formula	case	theory	remark	result
(2×1)-reconstructed Si(100) surface with each dimer atom capped by one F	C atom (in C7H5CoO2; bonded to O and Co, and to Si of the surface) of reacted CoCp(CO)2 (inserted into a surface Si-Si bond), adsorbed at an areal density of 0.85/nm²	HSE06 ΔSCF on r2SCAN+rVV10 geometries	its lab check passed, but had no case like this; other products may be lower	C 1s XPS peak position on a binding-energy scale zeroed at the adsorbate-free surface's vacuum level and calibrated with one measured line 290.78 eV
clean monoclinic HfO2(-111) surface	band of the antisymmetric C-H stretch of CH3 bonded to N (the lower in wavenumber of 2 such; one mode per cell) at the reacting site after the step SiMe3(NMe2) → SiMe3* + NMe2*, cell area 1.3 nm²	rev-vdW-DF2	the product may have lower forms	bond length averaged over the stretching bonds 1.108 Å
clean Si(001)-2×1, strained by −3.0% in its plane	reaction P (second layer) + Si (top layer) → P (top layer) + Si (second layer) (direct exchange between the top two layers; the two bonded atoms swap places directly, with no adatom or vacancy to help), 2.22 nm² cell	RPBE//r2SCAN+rVV10	not checked against measurements	activation energy 1.07 eV; reverse barrier 1.68 eV
(0001)-oriented α-Al2O3 with its surface hydroxylated to 15.3 bridging OH per nm²	F atom (bonded to Br; accepting 2 H bonds from O; one of 3 alike) of intact adsorbed BrF3, adsorbed at an areal density of 0.73/nm²	r2SCAN ΔSCF on r2SCAN+rVV10 geometries	not checked against measurements	initial-state part of the F 1s shift (relative to F bonded to Br in gaseous BrF3, 1.83 Å from its heavy neighbour) -1.29 eV